1. orthorhombic Ca2CeO4 [Pbam, orthorhombic], (101) slab: r2SCAN E_surf 1.01 J/m^2
2. monoclinic K2ThS3 [C2/m, monoclinic], (10-1) slab: r²SCAN+rVV10 E_surf 0.50 J/m^2
3. rhombohedral AgAs3 [R-3m, rhombohedral], (01-18) slab: r²SCAN+rVV10 (remark: perhaps lowered by a distortion) E_surf 0.53 J/m^2
4. tetragonal Y4Pd3Ga16 [P4/mmm, tetragonal], (113) slab: r2SCAN E_surf 1.06 J/m^2
5. Pr2Ga2I [P63/mmc], (0001) surface: r²SCAN+rVV10 E_surf 0.66 J/m^2
6. monoclinic C8N2F4 [C2, monoclinic], (100) slab: r²SCAN+rVV10 E_surf 0.09 J/m^2
7. TlYTe4 [P4/nbm], (001) surface: r2SCAN E_surf 0.16 J/m^2
8. TaNi5Cu2 [I4/mmm], (114) surface, no spin: r2SCAN E_surf 2.20 J/m^2
9. rhombohedral Bi2InS4 [R-3m, rhombohedral], (0001) slab: r²SCAN+rVV10 E_surf 0.15 J/m^2
10. ThAl3 [P63/mmc], (30-31) surface: r2SCAN E_surf 1.30 J/m^2
11. tetragonal CuAlTe2 [I-42d, tetragonal], (110) slab: r2SCAN E_surf 0.39 J/m^2
12. Ca4CoNi2C5 [C2/m], (001) surface: r²SCAN+rVV10 E_surf 1.06 J/m^2
13. θ-Ni2Si, (10-12) slab, spin-restricted: PBEsol E_surf 2.08 J/m^2
14. MnFeCo6 [P4/mmm], (113) surface: r2SCAN E_surf 2.49 J/m^2
15. YAP (YAlO3), (100) slab: r²SCAN+rVV10 E_surf 1.92 J/m^2
16. tetragonal Nd4GeTe3 [I4/mmm, tetragonal], (100) slab: r2SCAN E_surf 0.49 J/m^2